DFT results

When magnesium ferrite (MgFe2O4) (Imma, no. 74) is calculated with HSE06+D3 (remark: D3 may have made this false), the ω_max(Γ) with LO-TO splitting is 754 cm⁻¹. We ran r2SCAN0 on fluorite-type cobalt disilicide and found that its formation enthalpy is -0.2 eV/atom. In the lab, CoSi2 (Fm-3m) shows a formation enthalpy of -24.6 kcal/mol (298 K). When Cr3Si-type trimolybdenum silicide is calculated with AM05, the G (polycrystalline average) is 144 GPa, the polycrystalline elastic modulus E is 367 GPa, the ν_iso is 0.275, the elastic constant C11 is 514 GPa, the elastic constant C12 is 151 GPa and the elastic constant C13 is 151 GPa. As measured, it has a Young's modulus of 295 GPa (A15) and a C11 of 505 GPa (single crystal, nanoindentation). When aragonite-type barium carbonate is calculated with LDA, the a-axis lattice constant is 6.146 Å, the b-axis length is 5.238 Å and the c is 8.820 Å. In experiments on BaCO3 (Pnma), a = 5.31 Å (oP20, on the paper's own axes).